PBEsol on r2SCAN+rVV10 geometries gives TiO2 (anatase) (0% biaxially strained (001) film, I41/amd structure, axes as in the parent anatase cell, taking a ≤ b) (remark: this method missed its lab check) an optical dielectric constant ε_opt (E ∥ a) of 6.88, a high-frequency dielectric constant along b of 6.88 and a c-axis electronic dielectric constant of 6.29.